DFT results

tetragonal MgSr2 [I4/mmm] | DFT-r2SCAN | size of the Mg NMR quadrupolar coupling CQ: 0.879 MHz | Mg NQR frequency ν_NQR (highest line): 0.264 MHz
tetragonal Nb4Sr3BaO12 [P4/mmm] | DFT-r2SCAN | ε2 at 0.5 eV excluding the intraband (Drude) term: 1.3 | ε2 at 0.75 eV excluding the intraband (Drude) term: 0.37 | ε2 at 1 eV excluding the intraband (Drude) term: 0.15 | ε2 at 1.25 eV excluding the intraband (Drude) term: 0.07 | ε2 at 1.5 eV excluding the intraband (Drude) term: 0.03 | ε2 at 2 eV excluding the intraband (Drude) term: 0.01
monoclinic Pd6RuTa2 [C2/m] | DFT-r2SCAN | ε2 at 3 eV excluding the intraband (Drude) term: 22 | ε2 at 5 eV excluding the intraband (Drude) term: 9.2
LaCu2SnSb [P4/nmm] | DFT-r2SCAN | ratio of absorption cross-section to particle volume for a small sphere suspended in water at wavelengths of 400 to 700 nm: 14 μm²/μm³ | ratio of absorption cross-section to particle volume for a small sphere suspended in water at wavelengths of 700 to 1350 nm: 5.3 μm²/μm³
BaMg2F7 [Cmmm] | DFT-r2SCAN | electron effective mass along [100]: 43 mₑ
orthorhombic FeCoRb2Se4 [Fddd] | r²SCAN+rVV10 | occupation n_4p per Rb atom: 6.0 | Rb 4p-band center vs. EF (occupied states): -10.97 eV | occupation n_3d per Co atom: 7.5 | Co 3d-band center vs. EF (occupied states): -2.88 eV | occupation n_3d per Fe atom: 6.3 | Fe 3d-band center vs. EF (occupied states): -3.73 eV
LaY2Pd [Pnma] | DFT-r2SCAN | density of states at the Fermi level: 0.72 per eV per atom
tetragonal InMoNb2 [P4/mmm] | DFT-r2SCAN | ratio of absorption cross-section to particle volume for a small sphere suspended in water at wavelengths of 400 to 700 nm: 8.8 μm²/μm³ | ratio of absorption cross-section to particle volume for a small sphere suspended in water at wavelengths of 700 to 1350 nm: 3.7 μm²/μm³
hexagonal In3PtIr2Mg3 [P-62m] | DFT-r2SCAN | average net Bader charge per Mg atom: 1.59 e | average net Bader charge per Ir atom: -1.65 e | average net Bader charge per Pt atom: -2.32 e | average net Bader charge per In atom: 0.29 e
triclinic C9H6FNO3S [P-1] | r²SCAN+rVV10 | occupation n_2p per N atom: 3.2 | VBM-referenced center of mass of the occupied N 2p partial DOS: -3.52 eV | occupation n_3p per S atom: 1.3 | VBM-referenced center of mass of the occupied S 3p partial DOS: -7.90 eV | occupation n_2p per F atom: 5.2 | VBM-referenced center of mass of the occupied F 2p partial DOS: -6.70 eV
rhombohedral AuNaI2 [R-3m] | r²SCAN+rVV10 | Au–I nearest-neighbor distance: 2.55 Å | Na–I nearest-neighbor distance: 3.15 Å
orthorhombic Cu5NiLa2 [Cmcm] | DFT-r2SCAN | Re(ε) at 633 nm: -6.9 | imaginary relative permittivity (2nk) at 633 nm: 18
monoclinic RbBeCmF6 [P21/m] | DFT-r2SCAN | magnitude of the Cm spin magnetic moment with spin-orbit coupling: 6.28 Bohr magnetons
monoclinic BaVO6As [P21/c] | DFT-r2SCAN | C11: 65.8 GPa | C12: 42.2 GPa | C13: 51.0 GPa | C22: 147 GPa | C23: 49.2 GPa | C33: 124 GPa
Mg4TiIn5 [P4/mmm] | DFT-r2SCAN | magnetization M: 0.00 μB/atom
tetragonal Mo2Ta3 [I4/mmm] | DFT-r2SCAN | modulus of rigidity: 62.9 GPa | modulus of elasticity: 173 GPa | Poisson's ratio: 0.37 | crystal density: 14.4 g cm⁻³ | bulk modulus −V(∂P/∂V): 230 GPa | universal anisotropy index (5G_V/GR + KV/KR − 6): 0.67
tetragonal Os2YbP2 [I4/mmm] | DFT-r2SCAN | density of states at the Fermi level: 0.46 per eV per atom
orthorhombic In4CuCa [Cmcm] | DFT-r2SCAN | Cu–In nearest-neighbor distance: 2.65 Å | shortest In–In bond length: 3.00 Å | Ca–In nearest-neighbor distance: 3.22 Å
Sc2MnCo5B2 [P4/mbm] | DFT-r2SCAN | density of states at the Fermi level: 0.33 per eV per atom
orthorhombic IrVHf [Imma] | DFT-r2SCAN | CIE 1976 lightness: 80 | CIE a*: 1 | b* value: 2 | colour coordinate C* (CIELAB): 2
orthorhombic Cu10SrBa [Pmmm] | DFT-r2SCAN | CIE 1976 lightness: 81 | CIE a*: 1 | b* value: 5 | colour coordinate C* (CIELAB): 5
Ir(SO4)2 [C2/m] | r²SCAN+rVV10 | S-site Vzz: -6.46 ×10²¹ V/m² | (Vxx − Vyy)/Vzz at the S site: 0.01 | size of the S NMR quadrupolar coupling CQ: 10.8 MHz | S NQR frequency ν_NQR (highest line): 5.42 MHz
orthorhombic CuPdSr2As4 [Amm2] | DFT-r2SCAN | partial DOS of Sr 4d states at EF per eV and Sr atom: 0.18 | partial DOS of Pd 4d states at EF per eV and Pd atom: 0.36 | partial DOS of Cu 3d states at EF per eV and Cu atom: 0.22 | partial DOS of As 4s states at EF per eV and As atom: 0.039 | partial DOS of As 4p states at EF per eV and As atom: 0.51
trigonal Sn2InMg2Sr [P-3m1] | DFT-r2SCAN | ε2 at 0.5 eV excluding the intraband (Drude) term: 31 | ε2 at 0.75 eV excluding the intraband (Drude) term: 25 | ε2 at 1 eV excluding the intraband (Drude) term: 27 | ε2 at 1.25 eV excluding the intraband (Drude) term: 32 | ε2 at 1.5 eV excluding the intraband (Drude) term: 35 | ε2 at 2 eV excluding the intraband (Drude) term: 34